{"compound": "low-density amorphous structure of InGaZnO4 at 4.75 grams per cubic centimetre", "system": "O atom (bonded to 1 In and 2 Ga; 3.05 Å from the defect) at interstitial H (charge -1; as H on metal; nearest metals Ga at 1.6 Å, In at 2.3 Å, Zn at 2.7 Å, Ga at 3.0 Å and Ga at 3.0 Å)", "method": "r2SCAN", "remark": "not checked against measurements; a learned potential made the glass; usually not the lowest form at this charge; includes a lasting rearrangement of the glass; without the cell's charged background, about 0.2 eV higher per unit of positive charge; with the core hole its sign may differ", "initial-state O 1s binding energy relative to the average for oxygen in the defect-free film [eV]": -0.17, "O 1s binding energy shift without final-state effects, relative to the same atom in the absence of the defect [eV]": -0.04}